First-principles data

| Compound | Case | Theory | Remark | Energy cost of removal at the easiest site found, with any ligands abstracted from the surface [eV] |
|---|---|---|---|---|
| F-covered cubic TaN(100) at a coverage of 2.6 F atoms/nm², starting from the clean surface | removal of one surface atom as TaF(g), 0.77 nm² cell | rev-vdW-DF2//r²SCAN+rVV10 | not checked against measurements; an upper bound; r2SCAN+rVV10's magnetism here may be an artefact; the starting surface has a lower form | 8.26 |